The reaction O-H* + Ru(C6H6)(chd) → O-Ru(chd)(C6H6·H)* (Ru(C6H6)(chd) = (benzene)(1,3-cyclohexadiene)ruthenium) on a-SiO2 (4.1 OH/nm²) (1.45 nm² periodic slab model) was studied in r²SCAN+rVV10 (remark: one patch of a glass that a learned potential made; the slab has a lower form), where its newly formed H-C bond length in the product equals 1.09 angstrom and its newly formed Ru-O bond length in the product equals 2.17 angstrom.